Calculated properties

Compound  Symmetry  Theory  Remark  Heat of formation [eV per atom]
In2SnN  P6_3/mmc  GGA-PBEsol  -  0.20
WTi5Al2  P-4m2  PET-OMat-S (machine-learned potential)  -  -0.21
CBr2O4  Pna21  GGA-PBEsol  doubtful: it includes the strain energy of another functional's geometry  -0.43
Zr2Ta2Se7Te  Pm  PET-OMAD-S (machine-learned potential)  doubtful: it includes the strain energy of another functional's geometry  -0.98
Sb2AlNAs2  P-3m1  HSE  doubtful: it includes the strain energy of another functional's geometry  0.36
Cs2Hg2Se3  C2/m  HSE  -  -0.75
Co5Si6  Immm  r²SCAN+rVV10  -  -0.36
VCoGe  Pnma  MACE-MPA-0 (machine-learned potential)  -  -0.31
Na2LiCa6N3Te3  C2/m  LDA  doubtful: it includes the strain energy of another functional's geometry  -1.18
Sn2TeS6  P-31m  MACE-MPA-0+D3(BJ) (machine-learned potential)  -  -0.38
Nb4Ru5Al  P4/mmm  GGA-PBEsol  -  -0.32
Cs3AsS4  I-43m  r²SCAN+D3(BJ)-ATM  -  -1.09
ZrTiPd2Si2  P-4m2  GGA-PBEsol  -  -0.75
Sn2GeC5  Imm2  HSE  doubtful: it includes the strain energy of another functional's geometry  1.10
Cs2Cu2CrTe4  C2/m  r²SCAN  -  -0.64
C2H8Cl2N4Se2Zn  P-1  optB88-vdW  doubtful: it includes the strain energy of another functional's geometry  -0.37